Calculations on Ca$_6$CBi$_2$ [Fm$\bar{3}$m, #225] with r²SCANh yield a magnetic moment of 0.00 μB/atom.